Computed values

clean Ge(001)-(2×1) surface, reaction AsH3(g) → AsH2* + H* (dissociative adsorption; AsH2 goes to the Ga atom and H to the Ge atom) at the two atoms of one dimer (bare Ge and bare Ga), slab model with a 2.56 nm² lateral cell by RPBE//r2SCAN+rVV10 (remark: r2SCAN+rVV10 missed its lab check on barriers; a higher saddle may lie on the way; the adsorbed state is at another site) -> activation barrier (from the adsorbed state) 0.57 eV
aqueous reaction Si(OSiH3)2(NH2)-OSiH3 + H2O (Si-O bond cleavage, silicon oxynitride cluster model), microsolvated by 3 additional waters, in pure water, associative channel by ωB97M-V/C-PCM//B3LYP-D4 (remark: this method missed its lab check; the change with temperature is unreliable) -> log10 of the Eyring rate per bond in s⁻¹ (80 °C, in pure water) -2.4, log10 of the Eyring rate per bond in s⁻¹ (160 °C, in pure water) -1.6
wurtzite ZnO with Mn on 8.33% of the cation sites, stress-free, one quasi-random Zn44Mn4O48 cell by r2SCAN+rVV10 -> effective coordination number of Zn 4.0, mean bond length of Zn 1.968 Å, effective coordination number of Mn 4.0, mean bond length of Mn 2.031 Å, effective coordination number of O 4.0, mean bond length of O 1.972 Å
N adatom on bcc Mo(211), one per surface cell, surface unit cell of area 146 Å² by r2SCAN (remark: not checked against measurements) -> fraction of reflected electrons that keep their in-plane wavevector 0.70, fraction of electrons reflected into another band 0.26
perovskite SrTiO3 with 1 Sc for Ti and 1 interstitial H in 8 formula units, lowest arrangement found, stress-free, space group P1, pseudocubic axes a ≤ b ≤ c by PBEsol (remark: not checked against measurements; the cell is polar, so this may be a frozen ferroelectric's response; its symmetry isn't settled; omits the quantum motion that keeps real SrTiO3 non-polar; includes local shifts around the defects) -> ionic polarization from formal charges 11.6 μC/cm²
adlayer of NH2 on the Si termination of MnP-type RhSi(011) in the b < a < c setting, slab area 1.58 × 10⁻¹⁴ cm² per cell by rev-vdW-DF2 (remark: not checked against measurements; the surface itself rearranges) -> mean formation energy per adsorbate (7.6 per nm², against NH3(g) and H2(g)) -0.57 eV, mean formation energy per adsorbate (10.1 per nm², against NH3(g) and H2(g)) -0.37 eV, mean formation energy per adsorbate (12.6 per nm², against NH3(g) and H2(g)) -0.22 eV, mean formation energy per adsorbate (13.3 per nm², against NH3(g) and H2(g)) -0.18 eV
elementary step CH3CHCHC(CH3)O* → CH3CCHC(CH3)O* + H* at the Co/Si-terminated (100) surface of CoSi by rev-vdW-DF2 -> C-H distance in the transition state (breaking bond) 1.66 Å, magnitude of the transition state's imaginary frequency (rigid slab) 664 cm-1, net Bader charge on the adsorbate in the transition state -0.79 e, zero-point correction to the forward barrier -0.13 eV
rutile TiO2 with 4 Ta for Ti and 1 Ti vacancy in 12 formula units, lowest arrangement found, stress-free, space group P1 by PBEsol (remark: not checked against measurements; the rutile cell can't hold a distortion that may lower it) -> calculated band gap 1.9 eV
methylated a-SiO2 (SiOCH model) with 2.8 Si-CH3 and 1.4 OH per nm², MoO2Cl2 adsorbed on a full inhibitor layer of acetylacetone (enol) (bound by Hacac + OH* → C5H7O2* + H2O; 0.7 per nm²), 1.45 nm² of surface per supercell by HSE06-D3(BJ)//r2SCAN+rVV10 (remark: not checked against measurements; one patch of a glass that a learned potential made; the slab may have a lower form) -> molecular adsorption energy (negative if bound) -0.67 eV
polar orthorhombic HfO2 (space group Pca2₁), (011) film, ε_biax = +1%, homogeneous ferroelectric switching, layer-swapping path (polar to spacer, spacer to polar) by HSE06 on r2SCAN+rVV10 geometries (remark: not checked against measurements) -> switching barrier 84.7 meV per formula unit
single Ru adatom on Sb-substituted W(110) (Sb in 1/4 of the top layer) by transition-state theory on PBEsol with r2SCAN+rVV10's prefactor (remark: not checked against measurements; the adatom is metastable, as it's lower once it enters or rearranges the surface; the adatom is partly embedded, or the surface buckles under it; the added element's arrangement is assumed; the prefactor is assumed, and may be tenfold off) -> rate per path of exchange with a surface atom (25 °C) 1.1e+10 s⁻¹, rate per path of exchange with a surface atom (100 °C) 3.2e+10 s⁻¹, rate per path of exchange with a surface atom (250 °C) 1.1e+11 s⁻¹
bare Co(0001) vs. methylated a-SiO2 as a SiOCH model (2.8 nm⁻² Si-CH3, 1.4 nm⁻² OH), initial uptake of tricarbonyl(trimethylenemethane)ruthenium after the inhibitor bis(dimethylamino)dimethylsilane (100 Pa; a layer with a one-molecule gap in each cell wherever it stays, which leaves Co(0001) and SiOCH with none), precursor partial pressure 10 Pa by transition-state theory on optB88-vdW//r2SCAN+rVV10 (no better than guessing on published processes) (remark: r2SCAN+rVV10 missed its lab check on sticking probabilities; first steps on ideal surfaces, not a film's selectivity; one patch of a glass that a learned potential made; the slab may have a lower form; this approach missed its lab check on selectivity; uptake on Co(0001) may be too high; uptake on SiOCH may be too low) -> log10 of the uptake rate on Co(0001) over that on SiOCH (150 °C) 8.2